When Y-site Si (Si_Y) in cubic O3Y2 (charge +2, C1 but nearly C2 symmetry, local vibrational mode: the 4th highest of 4, mostly of atoms other than the defect's Si) is calculated with r2SCAN meta-GGA, the fraction of the mode's kinetic energy on an O atom 1.68 Å from the defect's Si (larger fraction of 2 such atoms) is 0.34, the fraction of the mode's kinetic energy on an O atom 1.69 Å from the defect's Si (larger fraction of 2 such atoms) is 0.32, the KE(O)/KE(mode) for O at 1.68 Å from defect Si (lower ratio of 2 such atoms) is 0.14, the proportion of the vibrational mode's kinetic energy localised on the silicon of the defect is 0.09 and the KE(O)/KE(mode) for O at 1.69 Å from defect Si (lower ratio of 2 such atoms) is 0.08. We ran r2SCAN meta-GGA on the S-H pair (S_As–H_i) in AsGa (charge 0, C3v symmetry, local vibrational mode: the 2nd highest of 4, a bend or wag of H across its bond to Ga, 2-fold degenerate) and found that its proportion of the vibrational mode's kinetic energy localised on the hydrogen of the defect is 0.99. We ran r2SCAN meta-GGA on the B-O pair (B_Ga–O_N) in GaN (charge +1, Cs symmetry, local vibrational mode: the 5th highest of 10, mostly of atoms other than the defect's B and O, in a phonon gap) and found that its modal KE fraction (N neighbour, 1.54 Å from defect B) is 0.47, its fraction of the mode's kinetic energy on an N atom 1.53 Å from the defect's B (larger fraction of 2 such atoms) is 0.25, its KE(N)/KE(mode) for N at 1.53 Å from defect B (lower ratio of 2 such atoms) is 0.09 and its proportion of the vibrational mode's kinetic energy localised on the oxygen of the defect is 0.03. We ran r2SCAN meta-GGA on the N-O pair (N_S–O_S) in molybdenite (MoS2) in P63/mmc (2H polytype, at the measured lattice, charge -1, C3v symmetry, local vibrational mode: the highest of 3, shared by the defect's N and O) and found that its proportion of the vibrational mode's kinetic energy localised on the nitrogen of the defect is 0.56, its proportion of the vibrational mode's kinetic energy localised on the oxygen of the defect is 0.42 and its angle between the c axis and the displacement of the defect N atom is 0 °. When the O-H pair (O_Se–H_i) in 2H-Se2W in P63/mmc (2H polytype, at the measured lattice, charge 0, C3v symmetry, local vibrational mode: the 2nd highest of 4, a bend or wag of H across its bond to O, 2-fold degenerate) is calculated with r2SCAN meta-GGA, the proportion of the vibrational mode's kinetic energy localised on the hydrogen of the defect is 0.84 and the proportion of the vibrational mode's kinetic energy localised on the oxygen of the defect is 0.16. When the C-vacancy pair (C_As–V_As) in AlAs (charge 0, Cs symmetry, local vibrational mode: the 2nd highest of 11 found about its light atoms) is calculated with r2SCAN meta-GGA (remark: the defect has a further local mode, which wasn't calculated), the proportion of the vibrational mode's kinetic energy localised on the carbon of the defect is 0.83, the fraction of the mode's kinetic energy on an Al atom 2.04 Å from the defect's C (larger fraction of 2 such atoms) is 0.07, the KE(Al)/KE(mode) for Al at 2.04 Å from defect C (lower ratio of 2 such atoms) is 0.07 and the tilt of the defect C atom's oscillation direction away from ⟨110⟩ is 0 °. We ran r2SCAN meta-GGA on a vacancy of Cu next to interstitial H in Cu2O in Pn-3m (charge 0, C3v symmetry, local vibrational mode: the highest of 5, mainly a stretch of O-H) (remark: may depend on the cell's size and k-points) and found that its proportion of the vibrational mode's kinetic energy localised on the hydrogen of the defect is 0.92, its modal KE fraction (O neighbour, 1.03 Å from defect H) is 0.08 and its tilt of the defect H atom's oscillation direction away from ⟨111⟩ is 0 °. When the vacancy-H pair (V_O–H_i) in wurtzite BeO (charge -1, Cs symmetry, local vibrational mode: the highest of 3) is calculated with r2SCAN meta-GGA, the proportion of the vibrational mode's kinetic energy localised on the hydrogen of the defect is 0.97 and the angle between the c axis and the displacement of the defect H atom is 90 °. When the Si-O pair (Si_Ga–O_i) in monoclinic Ga2O3 (charge +1, at a 4-fold site of Ga and a 3-fold site of O, Cs symmetry, local vibrational mode: the highest of 5, mainly a stretch of O-O) is calculated with r2SCAN meta-GGA, the normalised kinetic energy distribution (KED) weight in the mode for a neighbouring O atom 1.43 Å away from the defect's O is 0.50, the proportion of the vibrational mode's kinetic energy localised on the oxygen of the defect is 0.46 and the proportion of the vibrational mode's kinetic energy localised on the silicon of the defect is 0.02. We ran r2SCAN meta-GGA on the P-Se pair (P_In–Se_P) in InP (charge +1, C3v symmetry, local vibrational mode: the 5th highest of 5, in a phonon gap) and found that its proportion of the vibrational mode's kinetic energy localised on the phosphorus of the defect is 0.61, its mode kinetic energy fraction on the largest contributor of the 3 P neighbors 2.27 Å from the defect's P is 0.07, its fraction of the mode's kinetic energy on one P atom 2.27 Å from the defect P (2nd largest among 3 such atoms) is 0.07, its KE_atom/KE_mode for P at 2.27 Å from the defect P (rank 3 of 3 such atoms, largest share first) is 0.06, its fractional contribution to the mode kinetic energy from a Se atom in the neighbourhood of the defect is 0.04 and its tilt of the defect P atom's oscillation direction away from ⟨111⟩ is 1 °. We ran r2SCAN meta-GGA on the P-P pair (P_Si–P_Si) in N2OSi2 in Cmc21 (charge 0, C1 symmetry, local vibrational mode: the highest of 2, mainly a stretch of N-P) and found that its modal KE fraction (N neighbour, 1.53 Å from defect P) is 0.73 and its proportion of the vibrational mode's kinetic energy localised on the phosphorus of the defect is 0.18. We ran r2SCAN meta-GGA on Mo on In's site next to interstitial O in bixbyite In2O3 in Ia-3 (charge +1, C1 symmetry, local vibrational mode: the 3rd highest of 6, mostly of atoms other than the defect's O) and found that its normalised kinetic energy distribution (KED) weight in the mode for a neighbouring O atom 2.58 Å away from the defect's O is 0.26, its normalised kinetic energy distribution (KED) weight in the mode for a neighbouring O atom 2.31 Å away from the defect's O is 0.23, its normalised kinetic energy distribution (KED) weight in the mode for a neighbouring O atom 2.50 Å away from the defect's O is 0.16, its proportion of the vibrational mode's kinetic energy localised on the oxygen of the defect is 0.05, its kinetic energy distribution (KED) fraction for one molybdenum atom 1.79 Å from the defect's oxygen is 0.03 and its normalised kinetic energy distribution (KED) weight in the mode for a neighbouring O atom 2.40 Å away from the defect's O is 0.02. When the F-P pair (F_O–P_Si) in zircon-type HfO4Si (charge -4, C1 symmetry, local vibrational mode: the 2nd highest of 3, mostly of atoms other than the defect's P and F, in a phonon gap) is calculated with r2SCAN meta-GGA (remark: may lie within the host's longitudinal optical band), the mode kinetic energy fraction on the 4th-largest contributor of 4 nearby O atoms is 0.03 and the modal KE fraction (O neighbour, 1.67 Å from defect P) is 0.02. We ran r2SCAN meta-GGA on the Ta-H pair (Ta_Hf–H_i) in monoclinic HfO2 (charge -1, C1 symmetry, local vibrational mode: the highest of 3, mainly a stretch of Ta-H) and found that its proportion of the vibrational mode's kinetic energy localised on the hydrogen of the defect is 0.99. We ran r2SCAN meta-GGA on the Be-P pair (Be_Si–P_Si) in 4H-CSi (4H polytype, charge 0, C1 symmetry, local vibrational mode: the 3rd highest of 3, mainly a stretch of C-Be, in a phonon gap) and found that its kinetic energy distribution (KED) fraction for one carbon atom 1.78 Å from the defect's phosphorus is 0.51, its proportion of the vibrational mode's kinetic energy localised on the beryllium of the defect is 0.19, its kinetic energy distribution (KED) fraction for one carbon atom 1.84 Å from the defect's beryllium is 0.06, its kinetic energy distribution (KED) fraction for one carbon atom 1.84 Å from the defect's phosphorus is 0.03, its proportion of the vibrational mode's kinetic energy localised on the phosphorus of the defect is 0.02 and its kinetic energy distribution (KED) fraction for one carbon atom 1.83 Å from the defect's phosphorus is 0.02.